| Formula | Symmetry | System | Theory | Remark | Result |
|---|---|---|---|---|---|
| TiSi | Pnma | free-standing [001] nanowire (d = 0.55 nm), 8 atoms/cell, cell formula Ti4Si4 | DFT-r2SCAN | - | broken-bond fraction of the ideal bulk-truncated structure (bulk bonds ≤ 3.08 Å) 41 %; fraction of undercoordinated atoms in the ideal bulk-cut structure 100 % |
| amorphous In-Ga oxide (In:Ga = 3:1) | - | O atom (of a hydroxyl; neighbours In at 2.15 Å (which has 6 O), In at 2.19 Å (5 O); H at 0.972 Å; 0.97 Å from the defect) at interstitial H (charge -1; as a hydroxyl; nearest metals In at 2.6 Å, In at 2.6 Å, In at 3.2 Å, Ga at 3.2 Å and In at 3.3 Å) | r2SCAN ΔSCF | a learned potential made the glass; it may ionize in a larger cell; metals trap two of the electrons, and in HSE06 such forms are almost never as stable as charge +1; without the cell's charged background, about 0.2 eV higher per unit of positive charge | ΔBE(O 1s) relative to the O mean in the defect-free film 0.94 eV |
| the Zr vacancy on Zr-terminated CuAl2-type Zr2Si(110) | - | ideal cut, lowest-energy termination | RPBE | not checked against measurements; uses lower magnetic states in which it wasn't relaxed; this ideal face wouldn't be stable in equilibrium | E_form^eff (T = 300 °C, vs. bulk crystal at exact stoichiometry) 0.63 eV |
| a-SiO2 functionalized with OH at 4.1 groups/nm² | - | C atom (in C4H11O2Si; bonded to 2 H, C and Si) of the adsorbed product of the step O-Si(nPr)(OMe)2* + H2O → O-Si(nPr)(OH)(OMe)* + MeOH (earlier: Si(nPr)(OMe)3 binds at O-H and loses OMe as MeOH), surface concentration Γ = 0.69 nm⁻² | HSE06 ΔSCF on r2SCAN+rVV10 geometries | not checked against measurements; one small patch, and a learned potential made the glass; the surface is metastable, as it has a lower form; the product may have lower forms | core-level C 1s binding-energy shift (relative to C bonded to 2 H, C and Si in gaseous Si(nPr)(OMe)3) -0.14 eV |